Simulation summary

wurtzite-phase Al0.67Sc0.33N(0001) capacitor with SrO-terminated SrIrO3(001) top and bottom electrodes shorted together, 8 cation planes thick, ordered alloy with zigzag chains of the rarer cation, cubic perovskite SrIrO3 strained to fit the film, single domain, polarity named as it started, at the interface that the polarization points toward | r2SCAN+rVV10 (remark: not checked against measurements; the electrode is strained by up to 5.1%; the film didn't stay uniform, so its phase and any polarization are only the starting ones; an electrode reconstructed; an interface reacted) | density of atomic contacts across the interface between film-side Al and electrode-side O: 4.8 per nm² | minimum Al(film)–O(electrode) interatomic distance d_min: 1.74 Å | avg. contact length, film Al to electrode O: 1.75 Å | density of atomic contacts across the interface between film-side Sc and electrode-side O: 1.2 per nm² | minimum Sc(film)–O(electrode) interatomic distance d_min: 1.89 Å | avg. contact length, film Sc to electrode O: 1.89 Å
wurtzite-phase Al0.67Sc0.33N(0001) capacitor with MoO2-terminated SrMoO3(001) top and bottom electrodes shorted together, 8 cation planes thick, ordered alloy with zigzag chains of the rarer cation, cubic perovskite SrMoO3 strained to fit the film, single domain, polarity named as it started, at the interface that the polarization points away from | r2SCAN+rVV10 (remark: not checked against measurements; the film didn't stay uniform, so its phase and any polarization are only the starting ones; an electrode reconstructed; an interface reacted) | density of atomic contacts across the interface between film-side Al and electrode-side O: 2.4 per nm² | minimum Al(film)–O(electrode) interatomic distance d_min: 1.78 Å | avg. contact length, film Al to electrode O: 1.78 Å | density of atomic contacts across the interface between film-side N and electrode-side Mo: 8.4 per nm² | minimum N(film)–Mo(electrode) interatomic distance d_min: 1.81 Å | avg. contact length, film N to electrode Mo: 2.02 Å
wurtzite-phase AlN(0001) capacitor with IrO2-terminated SrIrO3(001) top and bottom electrodes shorted together, 8 cation planes thick, cubic perovskite SrIrO3 strained to fit the film, single domain, at the interface that the polarization points away from | r2SCAN+rVV10 (remark: not checked against measurements; an electrode reconstructed; an interface reacted) | density of atomic contacts across the interface between film-side Al and electrode-side O: 13.3 per nm² | minimum Al(film)–O(electrode) interatomic distance d_min: 1.78 Å | avg. contact length, film Al to electrode O: 1.81 Å | density of atomic contacts across the interface between film-side N and electrode-side Ir: 16.0 per nm² | minimum N(film)–Ir(electrode) interatomic distance d_min: 1.81 Å | avg. contact length, film N to electrode Ir: 2.01 Å
short-circuited IrO2(100)/AlN(0001)/IrO2(100) capacitor with a wurtzite film and O-terminated electrodes, 8 cation planes thick, rutile IrO2 strained to fit the film, single domain, at the interface that the polarization points toward | r2SCAN+rVV10 (remark: not checked against measurements; an electrode reconstructed; an interface reacted) | density of atomic contacts across the interface between film-side Al and electrode-side O: 13.2 per nm² | minimum Al(film)–O(electrode) interatomic distance d_min: 1.78 Å | avg. contact length, film Al to electrode O: 1.93 Å | density of atomic contacts across the interface between film-side N and electrode-side Ir: 2.4 per nm² | minimum N(film)–Ir(electrode) interatomic distance d_min: 1.89 Å | avg. contact length, film N to electrode Ir: 1.89 Å
a shorted capacitor of wurtzite AlN (0001) between SrO-ended SrVO3(001) electrodes, 8 cation planes thick, cubic perovskite SrVO3 strained to fit the film, single domain, at the interface that the polarization points toward | r2SCAN+rVV10 (remark: not checked against measurements; an electrode reconstructed; an interface reacted) | density of atomic contacts across the interface between film-side Al and electrode-side O: 6.7 per nm² | minimum Al(film)–O(electrode) interatomic distance d_min: 1.74 Å | avg. contact length, film Al to electrode O: 1.75 Å | density of atomic contacts across the interface between film-side Al and electrode-side Sr: 20.0 per nm² | minimum Al(film)–Sr(electrode) interatomic distance d_min: 3.04 Å | avg. contact length, film Al to electrode Sr: 3.43 Å